Computed values

When a surface O atom (bonded to 3 Al; 3.3 Å below the adsorbate-free surface's top heavy atom) beside intact adsorbed AlMe2(OiPr) on amorphous Al2O3 with 7.2 OH groups/nm² (surface coverage 0.90 nm⁻²) is calculated with r2SCAN on r2SCAN+rVV10 geometries (remark: one small patch, and a learned potential made the glass; the surface is metastable, as it has a lower form; a bond of the surface opens), the ground-state partial charge on O from Bader analysis is -1.67 e and the q_Bader(O) with the core hole (hole charge included) is -0.95 e.

When the N-F pair (N_O–F_O) in monoclinic hafnium oxide (P21/c, no. 14) (charge state 0, at two O sites coordinated by 3 Hf at 2.04–2.14 Å and 4 Hf at 2.14–2.25 Å, respectively) is calculated with r²SCAN, the Bader charge of one O atom 4.7 Å from the defect center is -1.30 e, the Bader charge of one O atom 5.0 Å from the defect center is -1.34 e and the Bader charge of one O atom 5.2 Å from the defect center is -1.35 e.